Q: What does r2SCAN+D3(BJ)-ATM+SOC give for cesium hexafluorotitanate (Fm-3m, no. 225)?
A: The heat of formation is -3.6 eV/atom.

Task: estimate the PET-OMat-S (machine-learned potential) result for ZnCsAs (C2/m, no. 12).
Answer: heat of formation -0.4 eV/atom

In experiments on Ga2S3 (Cc), the formation enthalpy is -122.8 kcal/mol (298 K).
Q: What does SevenNet-0 (machine-learned potential) give for hexagonal Ga2S3 (P61)?
A: The heat of formation is -0.7 eV/atom.

Task: estimate the r2SCAN+SOC result for WZrGe (Pnma, no. 62) (remark: doubtful: it includes the strain energy of another functional's geometry).
Answer: heat of formation -0.5 eV/atom

Task: estimate the DFT (PBEsol) result for Ni4Pt4FeMn2 (Immm, no. 71).
Answer: heat of formation -0.1 eV/atom

Task: estimate the MACE-MPA-0 (machine-learned potential) result for TiSiC2 (P-4m2, no. 115).
Answer: heat of formation 0.0 eV/atom

Q: What does MS1 give for Pt2TaMg (P4/mmm, no. 123) (remark: doubtful: it includes the strain energy of another functional's geometry)?
A: The heat of formation is -0.8 eV/atom.

Task: estimate the r2SCAN+D3(BJ) result for a sheet of PtSn2Nb2S10 (Cm) (1 layer).
Answer: heat of formation -0.7 eV/atom

Q: What does HSE06 hybrid DFT give for Ni5Rh2Co4 (P1, no. 1) (remark: doubtful: it includes the strain energy of another functional's geometry)?
A: The heat of formation is -0.1 eV/atom.

Task: estimate the BEEF-vdW result for calcium nitride hydride (R-3m, no. 166) (remark: doubtful: it includes the strain energy of another functional's geometry).
Answer: heat of formation -0.8 eV/atom

Task: estimate the PET-OMAD-S (machine-learned potential) result for W5Ta4Ti (P4/mmm, no. 123).
Answer: heat of formation 0.0 eV/atom

Q: What does r2SCAN meta-GGA give for Ti3Si (Pm-3n)?
A: The heat of formation is -0.5 eV/atom.

Task: estimate the HSE06 hybrid DFT result for Zn2Hg2MgSe5 (I-4m2, no. 119).
Answer: heat of formation -0.7 eV/atom

Task: estimate the r2SCAN+SOC result for Al2IrHf (Cmcm, no. 63) (remark: doubtful: it includes the strain energy of another functional's geometry).
Answer: heat of formation -0.8 eV/atom

Q: What does r2SCAN meta-GGA give for PbSnLa2Cs2F12 (P3, no. 143)?
A: The heat of formation is -3.5 eV/atom.

Q: What does HSE06 hybrid DFT give for Co3W (Pmmn, no. 59) (remark: doubtful: it includes the strain energy of another functional's geometry)?
A: The heat of formation is 0.3 eV/atom.